| Compound | Space group | Method | Result |
|---|---|---|---|
| Li3B4C4 | P2/m | r2SCAN meta-GGA | logarithmic mean energy of the phonons that couple in r2SCAN 61.4 meV; London penetration depth without defects in r2SCAN 64 nm; coherence length without defects in r2SCAN 13 nm; spread of the superconducting gap over the Fermi surface in r2SCAN 168 %; product of λ and the phonons' mean square energy in r2SCAN 5064 meV² |
| TbScSe2 | C2/m | r2SCAN meta-GGA | logarithmic mean energy of the phonons that couple in r2SCAN 9.4 meV; London penetration depth without defects 52 nm; coherence length without defects in r2SCAN 50 nm; spread of the superconducting gap over the Fermi surface in r2SCAN 62 %; product of λ and the phonons' mean square energy in r2SCAN 162 meV² |
| ordered Hf2Te0.5S0.5 | P-3m1 | r2SCAN meta-GGA | logarithmic mean energy of the phonons that couple in r2SCAN 12.4 meV; product of λ and the phonons' mean square energy 60 meV² |
| BaNb6S8 | P-6 | r2SCAN meta-GGA | logarithmic mean energy of the phonons that couple in r2SCAN 16.9 meV; product of λ and the phonons' mean square energy in r2SCAN 106 meV² |
| Nb2B2C | R-3m | r2SCAN meta-GGA | logarithmic mean energy of the phonons that couple in r2SCAN 29.2 meV; London penetration depth without defects in r2SCAN 43 nm; coherence length without defects in r2SCAN 41 nm; spread of the superconducting gap over the Fermi surface in r2SCAN 37 %; product of λ and the phonons' mean square energy in r2SCAN 1358 meV²; thermodynamic critical field at 0 K 140 mT |
| ZrAsTe | P4/nmm | r2SCAN meta-GGA | logarithmic mean energy of the phonons that couple in r2SCAN 16.7 meV; product of λ and the phonons' mean square energy in r2SCAN 102 meV² |
| Ti7NbN8 | Fm-3m | r2SCAN meta-GGA | logarithmic mean energy of the phonons that couple in r2SCAN 28.1 meV; London penetration depth without defects in r2SCAN 40 nm; coherence length without defects in r2SCAN 23 nm; spread of the superconducting gap over the Fermi surface in r2SCAN 37 %; product of λ and the phonons' mean square energy in r2SCAN 1304 meV² |
| Ti3NbN4 | Pm-3m | r2SCAN meta-GGA | logarithmic mean energy of the phonons that couple in r2SCAN 24.5 meV; London penetration depth without defects in r2SCAN 35 nm; coherence length without defects in r2SCAN 19 nm; spread of the superconducting gap over the Fermi surface in r2SCAN 43 %; product of λ and the phonons' mean square energy in r2SCAN 1316 meV² |
| MgMo2N3 | P63/mmc | r2SCAN meta-GGA | logarithmic mean energy of the phonons that couple in r2SCAN 38.5 meV; London penetration depth without defects in r2SCAN 64 nm; coherence length without defects in r2SCAN 761 nm; product of λ and the phonons' mean square energy in r2SCAN 822 meV² |
| Ta3B4 | Immm | r2SCAN meta-GGA | logarithmic mean energy of the phonons that couple in r2SCAN 30.0 meV; London penetration depth without defects in r2SCAN 38 nm; coherence length without defects in r2SCAN 2647 nm; product of λ and the phonons' mean square energy in r2SCAN 778 meV² |
| Ti2NbAg4Au2In | P4/mmm | r2SCAN meta-GGA | logarithmic mean energy of the phonons that couple in r2SCAN 10.7 meV; London penetration depth without defects 57 nm; coherence length without defects in r2SCAN 80 nm; spread of the superconducting gap over the Fermi surface in r2SCAN 111 %; product of λ and the phonons' mean square energy in r2SCAN 237 meV² |
| In11S16 | R-3m | r2SCAN meta-GGA | logarithmic mean energy of the phonons that couple in r2SCAN 24.4 meV; product of λ and the phonons' mean square energy in r2SCAN 146 meV² |
| TiNb2C3 | P-3m1 | r2SCAN meta-GGA | logarithmic mean energy of the phonons that couple in r2SCAN 29.3 meV; London penetration depth without defects in r2SCAN 47 nm; coherence length without defects in r2SCAN 58 nm; spread of the superconducting gap over the Fermi surface in r2SCAN 38 %; product of λ and the phonons' mean square energy in r2SCAN 1245 meV²; thermodynamic critical field at 0 K 92 mT |
| Nb4SnTe | P4mm | r2SCAN meta-GGA | logarithmic mean energy of the phonons that couple in r2SCAN 11.2 meV; London penetration depth without defects in r2SCAN 71 nm; coherence length without defects in r2SCAN 72 nm; spread of the superconducting gap over the Fermi surface in r2SCAN 104 %; product of λ and the phonons' mean square energy in r2SCAN 183 meV²; thermodynamic critical field at 0 K 50 mT |
| MgInSe2 | P4/mmm | r2SCAN meta-GGA | logarithmic mean energy of the phonons that couple in r2SCAN 11.7 meV; London penetration depth without defects in r2SCAN 53 nm; coherence length without defects in r2SCAN 255 nm; spread of the superconducting gap over the Fermi surface in r2SCAN 62 %; product of λ and the phonons' mean square energy in r2SCAN 120 meV² |
| Hf3Ti2TaN6 | Cm | r2SCAN meta-GGA | logarithmic mean energy of the phonons that couple in r2SCAN 22.5 meV; London penetration depth without defects 49 nm; coherence length without defects in r2SCAN 35 nm; spread of the superconducting gap over the Fermi surface in r2SCAN 38 %; product of λ and the phonons' mean square energy in r2SCAN 1031 meV² |